Simulation summary

MACE-MPA-0 (machine-learned potential) gives Mg6PbO8 [Fm-3m] a mean atomic volume of 11.1 Å³/atom. SevenNet-l3i5 (machine-learned potential) gives orthorhombic MgScZr₂ [Pmm2, no. 25] a heat of formation of 0.03 eV atom⁻¹. LDA gives orthorhombic Al₃Ni₂ [Immm, no. 71] (biaxially strained by -1% in the (100) plane) a density of states N(E) averaged over approximately EF ± 0.2 eV of 0.418 states/eV per atom. r2SCAN0 gives trigonal In₂AlN₃ [P3̄m1, no. 164] (biaxially strained by -0.8% in the (0001) plane) a theoretical E_gap of 3.41 eV. PET-MAD-S 1.6 (machine-learned potential) gives rhombohedral RaSrBiAsO₆ [R3, no. 146] a Hill-averaged shear modulus GH of 32.94 GPa, a Hill Young's modulus EH of 91.27 GPa, a second-order elastic constant C11 of 182.4 GPa, a second-order elastic constant C12 of 112.2 GPa, a second-order elastic constant C13 of 98.59 GPa and a second-order elastic constant C33 of 209.1 GPa. optB88-vdW predicts that tetragonal HfTaZn₂ [P4/mmm, no. 123] has a mean atomic volume of 16.7 Å³/atom. PET-OMAD-S (machine-learned potential) gives orthorhombic Y₂AlSi₂ [Immm, no. 71] (+1% (001) biaxial strain, out-of-plane dimension fixed) (remark: without LO-TO splitting) a highest Γ-point phonon frequency of 373 1/cm. rVV10 gives monoclinic Bi₂Sb₂SSeTe₄ [Cm, no. 8] (ε_[001] = -2%, uniaxial) a mean atomic volume of 32.2 Å³/atom.